Simulation summary

clean InP(110), reaction Si2H6(g) → SiH3* + SiH3* (dissociative adsorption; SiH3 goes to the In atom and SiH3 to the P atom) at two top atoms that face each other across a trough (bare In and bare P), 1.47 nm² cell | r2SCAN+rVV10 | length of the new Si-In bond in the product 2.60 Å | length of the new Si-P bond in the product 2.24 Å